Simulation summary

Task: estimate the hybrid DFT (HSE06) result for a dangling bond on a Si atom with two Si-Ge bonds and one Si-O bond near the interface of a HfO2/SiO2 gate stack on Si0.75Ge0.25(001) pseudomorphically strained to Si (0.4 Å into the Si0.75Ge0.25 from interface 4, the lower (001) face of Si0.75Ge0.25 against SiO2, total charge 0, reaction: Si-H + H2S → Si-SH + H2) (remark: one path at one site in one model; the products have a lower arrangement; not checked against measurements).
Answer: final-state energy E_FS measured from the neutral passivated site and gas-phase H2S at infinite separation 0.26 eV

Q: What does r²SCAN + T-matrix and Boltzmann transport give for Au_i in zinc-blende GaAs (q = +1, n_def = 1 × 10²⁰ cm⁻³, no scattering by free carriers) (remark: this method missed its lab check on dopants that give free carriers; the defect's scattering is probably a little low)?
A: The κ_L (300 K, boundary MFP 20 nm) is 5.04 W m⁻¹ K⁻¹, the κ_L (300 K, boundary MFP 100 nm) is 8.60 W m⁻¹ K⁻¹ and the κ_L (300 K, boundary MFP 1000 nm) is 12.3 W m⁻¹ K⁻¹.

Q: What does HSE06//r²SCAN+rVV10 give for GaN(0001), with NH2 on three in four of the top Ga atoms and NH3 on the rest, after replacing 1.0 NH2 per nm² by Br (1.05 nm² cell) (remark: the polar slab has an unscreened field)?
A: The valence band maximum of the slab's upper half relative to vacuum is -6.18 eV and the lowest empty level of the top half of the slab, measured from vacuum is -1.94 eV.

Task: estimate the DFT (r2SCAN) result for the (Y_Al–H_i) defect complex in wurtzite AlN (charge -1, Cs symmetry, atom: the defect's H, with 2 Al and 1 Y as neighbours).
Answer: single-atom spring constant k_max along the stiffest direction with all other atoms clamped 11.5 eV/Å², middle eigenvalue of the on-site force-constant matrix with all other atoms held fixed 8.44 eV/Å², lowest eigenvalue of the single-atom Hessian (all other atoms frozen) 5.90 eV/Å² and decrease in harmonic zero-point energy on replacing hydrogen with deuterium 82 meV

Q: What does DFT (r2SCAN) give for the (Ga_Al–Hf_Al) defect complex in alpha-Al2O3 (charge +1, atom: Hf with 6 O at 1.98 to 2.11 Å, part of the defect)?
A: The ground-state Bader charge of Hf is 2.62 e.

Task: estimate the r²SCAN on rescaled PBEsol geometries result for a free-standing 2.2 nm thick (111) film of Ni [Fm-3m] (11 atomic layers, 300 K, current along [1-21]) (remark: not checked against measurements).
Answer: ballistic conductance divided by width (G_b/W) 40.8 G₀/nm, specific ballistic conductance G_b/A 1.43 ×10¹⁵ S/m², ratio of ballistic conductance per cross-sectional area to that of the bulk 0.853, bulk-normalized conductivity (CRTA, same τ as bulk) 0.894 and ratio of majority-spin to total ballistic conductance 36 %

Q: What does hybrid DFT (HSE06) give for arsenic vacancy near the interface of (110)-oriented In0.5Ga0.5As with Al2O3 (IF 1, upper (110) In0.5Ga0.5As face against Al2O3, depth 5.0 Å in In0.5Ga0.5As, NN: 2 Ga, 2 In) (remark: one site in one model; includes a wider rearrangement of the stack; this method missed its lab check)?
A: The ε(+1/-1) − E_VBM, In0.5Ga0.5As is 0.50 eV, the thermodynamic transition level (+1/-1), energy below the conduction band edge of In0.5Ga0.5As is 0.02 eV, the thermodynamic transition level ε(+1/-1) relative to the valence band maximum of amorphous Al2O3 is 4.56 eV and the depth of the (+1/-1) defect level below the conduction band edge of amorphous Al2O3 is 0.88 eV.

Q: What does r²SCAN+rVV10 give for wurtzite Al0.75Sc0.25N alloyed with Mg and Si at 2.08% and 2.08% of the cation sites, respectively (zero stress, one Al34Sc12SiMgN48 SQS supercell, coherent switching path through the planar layered-hexagonal structure)?
A: The average anion displacement during polarization switching, measured against the cations is 1.099 Å and the path-averaged effective charge of an anion is -3.00 e.

Task: estimate the DFT-PBEsol result for the clean TaC(100) surface with an adsorbed Mg_4 cluster (most stable structure located, not reacted with the substrate) (remark: the same calculation in r2SCAN+rVV10 missed its lab check).
Answer: average adatom–adatom binding energy per atom of the cluster, isolated-adatom reference (positive = attractive) 0.57 eV, energy cost of splitting off one atom as an isolated adatom 0.89 eV, energy per atom relative to the bulk metal -0.07 eV, average energy per atom needed to remove all atoms of the cluster from the surface to vacuum as free atoms 1.78 eV and energy cost of dividing into two surface-bound clusters with 2 and 2 atoms 1.00 eV

Task: estimate the HSE06-D3(BJ) result for the band of the Si-O stretch of OH bonded to Si (one mode per cell) at the reacting site before the step O-H* + SiMe3(NMe2) → O-SiMe3* + HNMe2 on α-quartz SiO2(10-10) with 7.6 vicinal silanols per nm² (computational cell 1.3 nm² in area) (remark: such values missed their lab check in r2SCAN+rVV10; less sure, as it couples to atoms that were held).
Answer: harmonic frequency 919 cm-1

Task: estimate the HSE06//r²SCAN+rVV10 result for the removal of one surface atom as GeO(g) on H-terminated Ge(100)-(2×1) (one H on each dimer atom) after adsorption of 18.8 O per nm² (periodic surface cell, 1.28 nm² in area) (remark: not checked against measurements; a rebuilt layer, which a real surface needn't reach; an upper bound).
Answer: energy required for removal at the least strongly held site found, any ligands being taken from the surface 4.04 eV

Task: estimate the rev-vdW-DF2//r²SCAN+rVV10 result for initially unpassivated iridium (100) surface with hydrogen adsorbed to an areal density of 6.8 atoms/nm² (periodic surface cell, 1.18 nm² in area) (remark: r2SCAN+rVV10 missed its lab check on level shifts).
Answer: work-function difference, modified minus unmodified surface -0.02 eV

Q: What does DFT (r2SCAN) give for an O atom (bonded to 3 Ga at 1.88 to 1.96 Å) in amorphous InGaO_x (In/Ga = 1/2) (pristine structure from quench run 3) (remark: such values missed their lab check; a learned potential made the glass)?
A: The ¹⁷O QCC (C_Q) is 6.34 MHz and the EFG asymmetry parameter η is 0.31.

Task: estimate the r²SCAN+rVV10//rev-vdW-DF2 result for the step (CH3)3CNH2* + O* → CH3C(CH2)(CH3)NH2* + OH* on Mo(110) with a preadsorbed O coverage of 10.7 nm⁻² (slab area 1.12 × 10⁻¹⁴ cm² per cell) (remark: the same calculation in rev-vdW-DF2 missed its lab check on clean surfaces' barriers; the layer has a lower arrangement that the search missed; the layer rearranges into a higher form than its reference, and a lower one may exist).
Answer: ΔE‡ from the separately adsorbed reactants 1.52 eV and TS energy shift, covered minus clean surface, gas-referenced 0.49 eV

Q: What does PBEsol ΔSCF on r²SCAN+rVV10 geometries give for a Cl atom (bonded to Ti, and to Hf of the surface) of intact adsorbed TiCl4 on bare (001) surface of monoclinic HfO2 (0.95 nm⁻² coverage) (remark: its lab check passed, but had no case like this; the surface is metastable, as it has a lower form; at best metastable, as a reacted form is lower)?
A: The binding energy E_b of the chlorine 2p3/2 level with respect to the vacuum level of the surface without adsorbates (calibrated to one measured line) is 204.90 eV.

Task: estimate the r²SCAN ΔSCF on HSE06 geometries result for an O atom (bonded to 3 Hf at 1.99 to 2.68 Å; 2.5 Å from the defect's centre; 3.3 Å into the amorphous HfO2 from the SiO2/HfO2 interface nearest the channel's upper face) at an O vacancy (charge 0; 1.6 Å into the amorphous HfO2 from the SiO2/HfO2 interface nearest the channel's upper face) in a stack of film of HfO2 on SiO2-covered Si(001) (remark: atoms' shifts narrowly missed their lab check; one small model of the interface; atoms move off their sites; the defect has rebonded away from its first site; includes this model's interface dipole).
Answer: O 1s core-level shift (CLS) referenced to the mean binding energy within the a-SiO2 on the channel's upper side in the absence of the defect -2.60 eV

Task: estimate the HSE06 ΔSCF on r²SCAN geometries result for the (La_Hf–N_O) defect complex in ZrHfO4 [Pc] (polar orthorhombic phase, Hf and Zr in alternate (001) planes, charge 0, on the O site with 2 Hf at 2.12 to 2.24 Å and 2 Zr at 2.15 to 2.26 Å, atom: O with 2 Zr at 2.12 to 2.25 Å, 1 Hf at 2.16 Å and 1 La at 2.44 Å, 2.4 Å from the defect) (remark: such values missed their lab check).
Answer: ΔE_B(O 1s) relative to the same site in the perfect lattice -0.39 eV and O 1s BE shift referenced to the mean over O sites in the pristine host -0.14 eV

Q: What does r²SCAN+rVV10 give for a gain peak (mostly the Ge-H stretch of GeH bonded to Si) in the infrared difference spectrum (after less before, reacting groups only, field normal to the surface, 20 cm-1 line width) of the step GeH3* → GeH* + H2(g) (at two bonded surface atoms (Si-GeH3 and Si-H)) on Si(110) slab with H atoms on the remaining surface sites (computational cell 1.3 nm² in area) (remark: not checked against measurements; the product may have lower forms)?
A: The IR intensity increase ΔI per cell, as one line of the same peak height is 3.4 km/mol.

Q: What does r²SCAN+rVV10//rev-vdW-DF2 give for H2O* dissociation to OH* and H* on the Ru(0001) surface at a Cp precoverage of 1.9 nm⁻² (slab area 1.59 × 10⁻¹⁴ cm² per cell) (remark: the same calculation in rev-vdW-DF2 missed its lab check on clean surfaces' barriers; any barrier to entering the layer is left out)?
A: The energy of the activated complex relative to the reactant in the gas phase is -0.01 eV.

Task: estimate the RPBE ΔSCF on r²SCAN+rVV10 geometries result for a C atom (bonded to H and 2 C, and to 2 W of the surface) of intact adsorbed benzaldehyde on bare W(110) slab (0.88 nm⁻² coverage) (remark: not checked against measurements).
Answer: core-level C 1s binding-energy shift (relative to C bonded to H and 2 C in gaseous benzaldehyde, 1.39 and 1.39 Å from its heavy neighbours, after adding the adsorbate-free surface's work function) -1.32 eV

Task: estimate the harmonic transition-state theory on optB88-vdW//rev-vdW-DF2 result for the surface reaction CH2CHCH2* → CH2CCH2* + H* on nickel-terminated δ-Ni2Si(100) (axes b < a < c) precovered with 1.9 chlorine atoms/nm² (slab area 1.05 × 10⁻¹⁴ cm² per cell) (remark: the same calculation in rev-vdW-DF2 missed its lab check on clean surfaces' barriers).
Answer: 200 °C forward rate constant, log10(k/s⁻¹) 0.1, 300 °C forward rate constant, log10(k/s⁻¹) 2.3 and 400 °C forward rate constant, log10(k/s⁻¹) 3.9

Task: estimate the HSE06 on r²SCAN geometries result for an O atom (bonded to 2 In and 2 Zn; 3.42 Å from the defect) at an O vacancy (charge +2; the missing O was bonded to 1 In and 3 Zn; nearest metals Zn at 2.1 Å, Zn at 2.1 Å, In at 2.5 Å, Zn at 2.8 Å and In at 3.3 Å) in amorphous InZnO_x (In/Zn = 1/3) (remark: such values missed their lab check; a learned potential made the glass).
Answer: ¹⁷O QCC (C_Q) 2.91 MHz

Q: What does r²SCAN+rVV10 give for a single Ni adatom on bare CoSi2(111), ending in a Si-Co-Si trilayer?
A: The nearest-neighbor Co distance at the saddle point of the minimum-barrier hop is 2.18 Å, the elevation above the unadsorbed surface's outermost atom at the activated state of the easiest hop is 1.37 Å, the Bader charge at the saddle point of the lowest-barrier hop is 0.06 e and the magnitude of the adatom's Hirshfeld magnetic moment (spin only) at the easiest hop's transition state is 0.78 Bohr magnetons.

Task: estimate the hybrid DFT (HSE06) result for an O atom (bonded to 3 Al at 1.76 to 2.08 Å; 2.8 Å from the defect's centre; 5.1 Å into the amorphous Al2O3 from the interface at the Ga face (0001) of Al0.25Ga0.75N) at an O vacancy (charge 0; 3.6 Å into the amorphous Al2O3 from the interface at the Ga face (0001) of Al0.25Ga0.75N) in a stack of (0001) Al0.25Ga0.75N capped with Al2O3 (remark: one small model of the interface; the glass has partly ordered).
Answer: ground-state IAO charge of O -0.91 e

Task: estimate the r²SCAN+rVV10 result for a Si dangling bond (backed by two Si and one Ge, a model of the Pb1 centre) near the interface of SiO2 layer on Si0.5Ge0.5(001) strained to match silicon in-plane (1.0 Å into the Si0.5Ge0.5 from interface 1, total charge 0, reaction: Si• + HF → Si-F + H) (remark: one path at one site in one model; not checked against measurements).
Answer: total-energy change from separated reactants to separated products 0.43 eV

Q: What does DFT (r2SCAN) give for an Mo-atom interstitial in amorphous SiCN:H film material with hydrogen concentration of 21 at.% (ensemble mean over amorphous models, lowest-energy site in each) (remark: not checked against measurements; the glass is a bond-switching model; the guest binds to a flaw of the glass in some cells)?
A: The transition level (+3/+1) above E_v is 0.06 eV and the donor level (+1/0) above E_v is 0.37 eV.

Q: What does DFT (r2SCAN) give for an O atom (bonded to 3 In and 1 Zn; 2.53 Å from the defect) at an O vacancy (charge +2; the missing O was bonded to 4 In; nearest metals In at 2.1 Å, In at 2.2 Å, In at 2.5 Å, In at 2.6 Å and Zn at 3.4 Å) in amorphous mixed oxide of indium, gallium and zinc in the atomic proportions 10:1:1 (remark: such values missed their lab check; a learned potential made the glass)?
A: The ¹⁷O QCC (C_Q) is -3.18 MHz and the EFG asymmetry parameter η is 0.52.

Q: What does RPBE on r²SCAN geometries give for Cu diffusion by exchange with a vacancy in AlOs [Pm-3m] (replacing osmium, with an osmium-site vacancy as its partner) (remark: not checked against measurements)?
A: The solute–vacancy binding energy (positive = attractive) is 0.24 eV.

Q: What does DFT (r2SCAN) give for Sn4Ni3 [C2/m] (Ni3Sn4-type structure, b < c < a setting, β = 105°, uniaxial tension along [001], all other stress components relaxed)?
A: The elastic strain energy per atom under a tensile strain of 11.2% is 62.0 meV per atom and the elastic strain energy per atom under a tensile strain of 12.5% is 69.0 meV per atom.

Task: estimate the transition-state theory with Eckart tunneling on ωB97M-V//ωB97X-D3(BJ) result for the gas-phase formation of WBrF4 and HBr from WBr2F3 and HF by protonolysis (remark: this method missed its lab check on rates; overstated, as the saddle lies below the reactants; strong spin-orbit coupling is left out).
Answer: log10 of the high-pressure-limit rate constant (cm³ molecule⁻¹ s⁻¹) at 100 °C -11.5, log10 of the high-pressure-limit rate constant (cm³ molecule⁻¹ s⁻¹) at 200 °C -12.0, log10 of the high-pressure-limit rate constant (cm³ molecule⁻¹ s⁻¹) at 300 °C -12.2 and log10 of the high-pressure-limit rate constant (cm³ molecule⁻¹ s⁻¹) at 400 °C -12.4

Task: estimate the result of a collision-limit estimate on r²SCAN-D4//PBE0-D3(BJ) for the gas-phase reaction Ga(SiH3)3 → Ga(SiH3)2 + SiH3 (remark: not checked against measurements).
Answer: log10 of an upper bound on the high-pressure rate constant in s⁻¹ at 200 °C -10.0, log10 of an upper bound on the high-pressure rate constant in s⁻¹ at 300 °C -5.0 and log10 of an upper bound on the high-pressure rate constant in s⁻¹ at 400 °C -1.5

Task: estimate the transition-state theory on r²SCAN+rVV10 result for the reaction H(g) + SiH2Cl* → SiH2* + HCl(g) (abstraction by a radical) at a surface Si atom on otherwise H-saturated 4H-SiC(0001) (neighbouring Si atom carrying H, lateral cell area 0.98 nm²) (remark: this method missed its lab check on barriers).
Answer: decadic logarithm of the rate per available site in 1/s, from the gas phase over the barrier, at 1 Torr and 1100 °C 4.6, decadic logarithm of the rate per available site in 1/s, from the gas phase over the barrier, at 1 Torr and 1350 °C 4.8 and decadic logarithm of the rate per available site in 1/s, from the gas phase over the barrier, at 1 Torr and 1600 °C 4.9